Calculated properties

- 5-atom Ir cluster on bare β-Mo$_2$N(001), lowest-energy flat-lying configuration: DFT-PBEsol shortest Ir-Ir distance within the cluster 2.69 Å, shortest distance to a surface N atom 1.93 Å, net Bader charge on the cluster -3.20 e, net Hirshfeld spin moment on the cluster 0.0 μB, adhesion energy against the free cluster frozen in this shape (positive if bound) 26.13 eV
- 2-atom iridium cluster on oxygen-covered Ru(0001) (1/4 monolayer, hcp hollows, 2×2), lowest-energy isomer located, incl. any surface reaction: r²SCAN+rVV10 (remark: it reacts with the surface, and a lower structure may well be missing; the slab's magnetism may be an artefact) shortest Ir-Ir distance within the cluster 2.45 Å, shortest distance to a surface O atom 1.92 Å, net Bader charge on the cluster 0.34 e, net Hirshfeld spin moment on the cluster 0.0 μB, adhesion energy against the free cluster frozen in this shape (positive if bound) 8.07 eV
- a 3-atom Ir cluster on bare β-Si3N4(0001), lowest flat-lying form: r²SCAN+rVV10 (remark: the surface is metastable, as it has a lower form) shortest Ir-Ir distance within the cluster 2.41 Å, shortest distance to a surface N atom 1.93 Å, net Bader charge on the cluster -0.59 e, net Hirshfeld spin moment on the cluster 0.8 μB, adhesion energy against the free cluster frozen in this shape (positive if bound) 12.48 eV
- a 2-atom Ir cluster on Al(111), lowest form found, including any reaction with the surface: r²SCAN+rVV10 (remark: it reacts with the surface, and a lower structure may well be missing) shortest Ir-Ir distance within the cluster 2.81 Å, shortest distance to a surface Al atom 2.31 Å, net Hirshfeld spin moment on the cluster 0.0 μB, adhesion energy against the free cluster frozen in this shape (positive if bound) 11.69 eV
- 4-atom Ir cluster on the Pt(111) surface, most stable structure that is 3D or stands on the surface: r²SCAN+rVV10 (remark: includes a change of the slab's own moment) shortest Ir-Ir distance within the cluster 2.43 Å, shortest distance to a surface Pt atom 2.55 Å, net Bader charge on the cluster 0.38 e, net Hirshfeld spin moment on the cluster 2.0 μB, adhesion energy against the free cluster frozen in this shape (positive if bound) 11.45 eV
- 3-atom Ir cluster on the Ta(110) surface, lowest-energy flat-lying configuration: r²SCAN+rVV10 shortest Ir-Ir distance within the cluster 2.85 Å, shortest distance to a surface Ta atom 2.46 Å, net Bader charge on the cluster -3.13 e, net Hirshfeld spin moment on the cluster 0.0 μB, adhesion energy against the free cluster frozen in this shape (positive if bound) 20.23 eV
- a 5-atom Ir cluster on bare wurtzite ZnO(10-10), lowest heaped or upright form: r²SCAN+rVV10 shortest Ir-Ir distance within the cluster 2.34 Å, shortest distance to a surface O atom 2.00 Å, net Bader charge on the cluster 0.11 e, net Hirshfeld spin moment on the cluster 0.9 μB, adhesion energy against the free cluster frozen in this shape (positive if bound) 8.03 eV
- 5-atom Ir cluster on α-cristobalite SiO$_2$(101) at 4.9 F nm⁻², most stable structure that is 3D or stands on the surface: r²SCAN+rVV10 shortest Ir-Ir distance within the cluster 2.31 Å, shortest distance to a surface F atom 2.23 Å, net Bader charge on the cluster 0.12 e, net Hirshfeld spin moment on the cluster 4.8 μB, adhesion energy against the free cluster frozen in this shape (positive if bound) 1.68 eV
- iridium cluster (n = 3) on a bare WC(0001) substrate with an tungsten-terminated surface, most stable structure that is 3D or stands on the surface: r²SCAN+rVV10 shortest Ir-Ir distance within the cluster 2.35 Å, shortest distance to a surface W atom 2.48 Å, net Bader charge on the cluster -1.78 e, net Hirshfeld spin moment on the cluster 0.0 μB, adhesion energy against the free cluster frozen in this shape (positive if bound) 11.72 eV
- iridium cluster (n = 4) on a graphene support, most stable structure that is 3D or stands on the surface: r²SCAN+rVV10 shortest Ir-Ir distance within the cluster 2.29 Å, shortest distance to a surface C atom 2.20 Å, net Bader charge on the cluster 0.28 e, net Hirshfeld spin moment on the cluster 2.2 μB, adhesion energy against the free cluster frozen in this shape (positive if bound) 1.46 eV
- Ir_2 cluster on TiN(111) with NH at 100% of the next-layer N sites, lowest-energy flat-lying configuration: r²SCAN+rVV10 (remark: a lower flat form between the capping groups may have been missed; an idealized termination) shortest Ir-Ir distance within the cluster 2.21 Å, shortest distance to a surface H atom 2.09 Å, net Bader charge on the cluster -0.41 e, net Hirshfeld spin moment on the cluster 3.0 μB, adhesion energy against the free cluster frozen in this shape (positive if bound) 1.28 eV
- monolayer MoTe$_2$ with an adsorbed Ir_4 cluster, most stable structure that is 3D or stands on the surface: r²SCAN+rVV10 shortest Ir-Ir distance within the cluster 2.42 Å, shortest distance to a surface Te atom 2.49 Å, net Bader charge on the cluster -1.31 e, net Hirshfeld spin moment on the cluster 1.6 μB, adhesion energy against the free cluster frozen in this shape (positive if bound) 8.38 eV
- a 5-atom Ir cluster on monolayer WS2, lowest heaped or upright form: r²SCAN+rVV10 shortest Ir-Ir distance within the cluster 2.40 Å, shortest distance to a surface S atom 2.17 Å, net Bader charge on the cluster 0.27 e, net Hirshfeld spin moment on the cluster 2.7 μB, adhesion energy against the free cluster frozen in this shape (positive if bound) 5.23 eV
- cluster of 5 Ir atoms on the bare monoclinic HfO$_2$($\bar{1}$11) surface, lowest-energy flat-lying configuration: r²SCAN+rVV10 (remark: the flat form isn't level) shortest Ir-Ir distance within the cluster 2.36 Å, shortest distance to a surface O atom 1.94 Å, net Bader charge on the cluster -0.17 e, net Hirshfeld spin moment on the cluster 4.8 μB, adhesion energy against the free cluster frozen in this shape (positive if bound) 7.51 eV
- a 4-atom Ir cluster on bare α-Al2O3(0001), lowest flat-lying form: r²SCAN+rVV10 (remark: the flat form isn't level) shortest Ir-Ir distance within the cluster 2.38 Å, shortest distance to a surface O atom 2.16 Å, net Bader charge on the cluster -0.47 e, net Hirshfeld spin moment on the cluster 3.9 μB, adhesion energy against the free cluster frozen in this shape (positive if bound) 5.86 eV
- Ir_3 on H-terminated Ge(100)-(2×1), one H per dimer atom, lowest-energy isomer located, incl. any surface reaction: r²SCAN+rVV10 (remark: it reacts with the surface, and a lower structure may well be missing) shortest Ir-Ir distance within the cluster 2.71 Å, shortest distance to a surface H atom 1.56 Å, net Bader charge on the cluster -1.07 e, net Hirshfeld spin moment on the cluster 0.3 μB, adhesion energy against the free cluster frozen in this shape (positive if bound) 12.24 eV